ZnGeP2(101) [I-42d] with a CuGaSe2(101) [I-42d] overlayer, coincidence cell 2; r2SCAN+rVV10 with dielectric-dependent hybrid r2SCAN band edges (remark: this method missed its lab check); valence band offset (CuGaSe2 relative to ZnGeP2): -0.25 eV; conduction band offset (CuGaSe2 relative to ZnGeP2): -0.80 eV
P-3m1 HfSe2(0001) on Cmcm Ta3N5(001); r2SCAN+rVV10 with HSE06 band edges; valence band offset (HfSe2 relative to Ta3N5): -0.66 eV; conduction band offset (HfSe2 relative to Ta3N5): -1.90 eV